{"compound": "a-In–Ga–Zn–O with cation ratio In:Ga:Zn = 2:3:1", "system": "Ga atom (bonded to 4 O; 3.56 Å from the defect) at an O vacancy holding one H (charge +1; as H on metal; the missing O was bonded to 3 In; nearest metals In at 2.0 Å, In at 2.1 Å, In at 2.4 Å, Ga at 3.1 Å and Zn at 3.3 Å)", "method": "HSE06 on r²SCAN geometries", "remark": "such values missed their lab check; a learned potential made the glass", "C_Q (e²qQ/h) of ⁷¹Ga [MHz]": -18.1}
{"compound": "amorphous ternary oxide containing gallium and zinc in a mole ratio of 2 to 1", "system": "Ga atom (with a share of the trapped electrons; neighbours O at 1.91, 1.96 and 1.99 Å; nearest metal Zn at 2.46 Å; 1.59 Å from the defect) at an O vacancy (charge 0; the missing O was bonded to 2 Ga and 1 Zn; nearest metals Ga at 1.6 Å, Zn at 1.8 Å, Ga at 2.3 Å, Ga at 2.5 Å and Zn at 3.4 Å)", "method": "HSE06 on r²SCAN geometries", "remark": "such values missed their lab check; a learned potential made the glass", "C_Q (e²qQ/h) of ⁷¹Ga [MHz]": -21.6, "η (EFG)": 0.51}